| crystal | system | functional | remark | frozen-atom removal energy (to take neutral Br far away with every atom frozen) [eV] |
|---|---|---|---|---|
| clean Si(100)-p(2×2) buckled-dimer surface after addition of 6.8 Br atoms per nm² | recoil ejection of Br from the surface, kick along the outward normal to the Br atom, which has 1 Br-Si bond to the surface and is outermost, 1.18 nm² cell at 0 K | RPBE on r2SCAN geometries | the same calculation in r2SCAN missed its lab check on differences between elements' cohesive energies | 3.10 |